Computed values

gaseous As(NH2)3 by PBE0-D3(BJ) → shortest As-N distance (centre to ligand) 1.843 Å, longest As-N distance (centre to ligand) 1.856 Å, intrinsic atomic orbital charge on the central As 0.95 e, Bader charge on the central As 1.50 e